disodium hexachloropalladate [P-31m]; HSE06; theoretical least direct gap: 3.03 eV
LiMg2MnH6 [R-3], no spin; r2SCAN; theoretical least direct gap: 2.34 eV
NbO2I [Pnma]; HSE06; theoretical least direct gap: 1.90 eV
Pt2I3Cl [P21/c]; HSE06; theoretical least direct gap: 2.22 eV
TlPb2O2Br [Cmcm]; HSE06+D3; theoretical least direct gap: 2.89 eV; density: 7.47 g/cm³; energy above competing phases: 78 meV/atom
NbBrCl [R-3]; HSE06+D3; theoretical least direct gap: 0.85 eV; density: 5.13 g/cm³; energy above competing phases: 95 meV/atom
KSc2F7 [C2/m]; r2SCAN+rVV10; theoretical least direct gap: 6.69 eV
lithium scandium bromide [C2]; r2SCAN; theoretical least direct gap: 3.41 eV
ilmenite-type NaMgCl3; HSE06; theoretical least direct gap: 6.87 eV
LiCo(CO3)2 [R-3]; r2SCAN; theoretical least direct gap: 2.26 eV
Ba2CuO2Cl [R-3m]; HSE06; theoretical least direct gap: 3.89 eV
CsYMgSe3 [Cmcm]; HSE06; theoretical least direct gap: 3.44 eV